Computed values

interstitial carbon near the interface of nitridated SiO2 on 4H-polytype SiC(11-20) (2.3 Å into the 4H-SiC from interface 2, bonded to 1 C + 1 N + 1 Si at charge +2, bonded to 4 Si at charge -1) was studied in HSE06 (remark: one site in one model; the defect moves or rebonds away from this site; its depth differs with its charge), where its net spin moment (charge state -1) equals 1 μB, its length of the C atom's shortest bond, to Si (charge state -1) equals 1.861 Å, its intrinsic atomic orbital (IAO) charge of the C atom (charge state -1) equals -1.10 e and its largest Hirshfeld spin of one atom, on C (charge state -1) equals 0.34 μB.

Within HSE06, an As dangling bond (backed by two Ga and one As) with O in place of the As near the interface of Al2O3 on As-terminated GaAs(001) (in GaAs, 1.2 Å from the lower As-terminated GaAs(001)/Al2O3 interface (no. 2)) (remark: one site in one model; the defect moves or rebonds away from this site) is found to have a net spin moment (charge state +2) of 0.00 μB, a length of the O atom's shortest bond, to Al (charge state +2) of 1.735 Å and an intrinsic atomic orbital (IAO) charge of the O atom (charge state +2) of -0.85 e.

an As dangling bond (backed by two Ga and one In) with O in place of the As near the interface of Al2O3 on In0.5Ga0.5As(110) (1.0 Å into the In0.5Ga0.5As from interface 2, lower (110) face of In0.5Ga0.5As against Al2O3) was studied in HSE06 (remark: one site in one model; the defect moves or rebonds away from this site), where its net spin moment (charge state -2) equals 0.00 μB, its length of the O atom's shortest bond, to Al (charge state -2) equals 1.825 Å and its intrinsic atomic orbital (IAO) charge of the O atom (charge state -2) equals -0.83 e.

Within HSE06, a Ga dangling bond (backed by three N) with Ge in place of the Ga near the interface of SiO2 on the polar faces of GaN (0.6 Å into the GaN from interface 1, the Ga face, (0001), of GaN against SiO2) (remark: one site in one model) is found to have a net spin moment (charge state 0) of 0.00 μB, a length of the Ge atom's shortest bond, to N (charge state 0) of 2.026 Å and an intrinsic atomic orbital (IAO) charge of the Ge atom (charge state 0) of 0.65 e.

In on P's site in free-standing monolayer phosphorene was studied in HSE06 (remark: such sites, shapes and spins missed their lab check), where its net spin moment (charge 0) equals 0.0 μB, its distance from the In atom to its nearest neighbour, P (charge 0) equals 2.51 Å, its Bader charge of the In atom (charge 0) equals 0.91 e, its net spin moment (charge -1) equals 1 μB, its distance from the In atom to its nearest neighbour, P (charge -1) equals 2.57 Å and its Bader charge of the In atom (charge -1) equals 0.70 e.

one Br atom interacting with a free-standing 1H-MoS2 monolayer containing one V_S on its top face (from-below landing configuration) was studied in HSE06-D3(BJ) on r2SCAN+rVV10 geometries, where its net spin moment equals 1 μB and its computed gap between the filled and empty levels at Γ (in a periodic sheet of 80 atoms) equals 1.34 eV.

Within HSE06, Ga at the Sn site of monolayer SnSe in its puckered, phosphorene-type phase (free-standing) (remark: such sites, shapes and spins missed their lab check) is found to have a net spin moment (charge +1) of 0.0 μB, a distance from the Ga atom to its nearest neighbour, Se (charge +1) of 2.42 Å, a Bader charge of the Ga atom (charge +1) of 1.12 e, a net spin moment (charge 0) of 1 μB, a distance from the Ga atom to its nearest neighbour, Se (charge 0) of 2.48 Å and a Bader charge of the Ga atom (charge 0) of 0.79 e.

Within HSE06, an N dangling bond (backed by three Si) with added F near the interface of Si3N4 on Si(111) (5.1 Å into the amorphous Si3N4 from interface 1) (remark: one site in one model) is found to have a net spin moment (charge state 0) of 0.00 μB, a length of the F atom's shortest bond, to N (charge state 0) of 1.402 Å and an intrinsic atomic orbital (IAO) charge of the F atom (charge state 0) of -0.21 e.